DFT results

At the PET-OMAD-S+D3(BJ) (machine-learned potential) level, a neutral Ca-site vacancy (VCa) in novgorodovaite (CaCH2O3Cl) (32-atom host supercell, chemical potentials taken from the elemental phases) shows a formation energy E_f of 8.3 eV.